DFT results

rev-vdW-DF2 predicts that P substituting for one Mo atom at a depth of 2.1 Å in Mo(110) has a Δz of P from the topmost clean-surface atoms (positive outward) of -2.19 Å, a Δr(P) relative to the lattice site of 0.06 Å, a shortest P–Mo distance of 2.60 Å, a q_Bader(P) of -0.83 e and a largest host-lattice atomic displacement u_max of 0.12 Å. rev-vdW-DF2 gives P in place of one Nb atom 1.2 Å below the Si-terminated NbSi2(10-12) surface (P relaxes off the site) a Δz of P from the topmost clean-surface atoms (positive outward) of 0.09 Å, a Δr(P) relative to the lattice site of 2.29 Å, a shortest P–Si distance of 2.25 Å, a shortest P–Nb distance of 2.56 Å, a q_Bader(P) of -0.90 e and a largest host-lattice atomic displacement u_max of 1.16 Å. rev-vdW-DF2 gives P substituting for one Al atom in the first atomic layer of Al-terminated γ-TiAl(110) (hkl relative to the axes of the 4-atom unit cell) a Δz of P from the topmost clean-surface atoms (positive outward) of -0.34 Å, a Δr(P) relative to the lattice site of 0.34 Å, a shortest P–Al distance of 2.48 Å, a shortest P–Ti distance of 2.59 Å, a q_Bader(P) of -1.65 e and a largest host-lattice atomic displacement u_max of 0.08 Å. rev-vdW-DF2 gives P* on Ni/Si-terminated NiSi(111) (axes b < a < c, 1.3 P atoms/nm², most stable site) a Δz of P from the topmost clean-surface atoms (positive outward) of 0.67 Å, a shortest P–Si distance of 2.34 Å, a shortest P–Ni distance of 2.55 Å and a q_Bader(P) of -0.79 e. rev-vdW-DF2 gives substitutional P at a lattice site 4.0 Å below the ferromagnetic Ni(111) surface a Δz of P from the topmost clean-surface atoms (positive outward) of -4.01 Å, a Δr(P) relative to the lattice site of 0.00 Å, a shortest P–Ni distance of 2.45 Å, a q_Bader(P) of -0.24 e, a change in the slab's magnetic moment of -2.4 μB and a largest host-lattice atomic displacement u_max of 0.03 Å. rev-vdW-DF2 gives a single P-for-Ti substitution 4.7 Å under the terminating Si plane of C54 TiSi2(111) (cell edges a₀ < b₀ < c₀) (remark: the clean surface is partly reconstructed) a Δz of P from the topmost clean-surface atoms (positive outward) of -5.00 Å, a Δr(P) relative to the lattice site of 0.69 Å, a shortest P–Si distance of 2.23 Å, a q_Bader(P) of -1.11 e and a largest host-lattice atomic displacement u_max of 0.27 Å. rev-vdW-DF2 predicts that Co/Si-terminated CoSi2(110) with one Co atom 3.8 Å below the surface replaced by P has a Δz of P from the topmost clean-surface atoms (positive outward) of -3.72 Å, a Δr(P) relative to the lattice site of 0.08 Å, a shortest P–Si distance of 2.46 Å, a q_Bader(P) of -1.39 e and a largest host-lattice atomic displacement u_max of 0.29 Å. rev-vdW-DF2 gives Si/Ti-terminated Ti5Si3(0001) with one Ti atom 0.2 Å below the surface replaced by P (P shifts off the site during geometry optimization) a Δz of P from the topmost clean-surface atoms (positive outward) of -0.97 Å, a Δr(P) relative to the lattice site of 1.81 Å, a shortest P–Ti distance of 2.34 Å, a q_Bader(P) of -1.27 e and a largest host-lattice atomic displacement u_max of 0.23 Å. rev-vdW-DF2 predicts that P occupying a single Si vacancy 1.4 Å below the MnP-type RhSi(011) surface with Si termination (lattice constants ordered b < a < c) has a Δz of P from the topmost clean-surface atoms (positive outward) of -1.34 Å, a Δr(P) relative to the lattice site of 0.07 Å, a shortest P–Rh distance of 2.37 Å, a shortest P–Si distance of 2.53 Å, a q_Bader(P) of -0.11 e and a largest host-lattice atomic displacement u_max of 0.07 Å. rev-vdW-DF2 predicts that P* on Al/Ir-terminated IrAl(110) (phosphorus in the energetically favored site, area density 2.0 nm⁻²) has a Δz of P from the topmost clean-surface atoms (positive outward) of 1.64 Å, a shortest P–Ir distance of 2.30 Å, a shortest P–Al distance of 2.80 Å and a q_Bader(P) of -0.08 e. rev-vdW-DF2 gives P_Si in IrSi(011) (Si-terminated, top-plane site) (lattice constants ordered b < a < c) a Δz of P from the topmost clean-surface atoms (positive outward) of 0.14 Å, a Δr(P) relative to the lattice site of 0.17 Å, a shortest P–Ir distance of 2.37 Å, a shortest P–Si distance of 2.64 Å, a q_Bader(P) of 0.06 e and a largest host-lattice atomic displacement u_max of 0.16 Å. rev-vdW-DF2 predicts that interstitial phosphorus just below the aluminum-terminated (100) surface of RuAl (1.4 P atoms/nm², lowest-energy site 2.15–4.3 Å below the surface) (remark: metastable, as a structure with a displaced host atom lies over 1 eV lower) has a Δz of P from the topmost clean-surface atoms (positive outward) of -4.16 Å, a shortest P–Al distance of 2.15 Å, a shortest P–Ru distance of 2.19 Å and a q_Bader(P) of -0.87 e.